pristine Co(0001), C atom (in C3H7ClSi; bonded to 3 H and C) of reacted Si(nPr)Cl3 (split into C3H7ClSi (on Co) and 2 × Cl (on Co)), coverage = 1.19/nm2 / RPBE ΔSCF on r2SCAN+rVV10 geometries (remark: not checked against measurements; other products may be lower; the hole is probably overscreened in this small cell; a charge-transfer final state, so the main line may lie higher) / core-level C 1s binding-energy shift (relative to C bonded to 3 H and C in gaseous Si(nPr)Cl3, after adding the adsorbate-free surface's work function) -0.68 eV
gas-phase dissociation W(CO)5(CNMe) → W(CO)4(CNMe) + CO, CNMe: methyl isocyanide / PBE0-D3(BJ)//ωB97X-D3(BJ) (remark: not checked against measurements) / 0 K bond dissociation energy 2.05 eV
tungstenite (tungsten disulphide) (P6$_3$/mmc), Pd dopant on a W site ($\mathrm{Pd_{W}}$), chemical potentials referenced to the elemental phases / r2SCAN+rVV10 with HSE06 band edges (remark: not checked against measurements) / ΔH$_f$ (E$_F$ = E$_{VBM}$ + E$_g$/2) 4.88 eV / ground-state defect charge for E$_F$ − E$_V$ = E$_g$/2 -1 e
the gas-phase dissociation Mo(PMe3)⁺ → Mo⁺ + PMe3 / ωB97M-V//ωB97X-D3(BJ) (remark: not checked against measurements) / fragmentation energy at 0 K 2.44 eV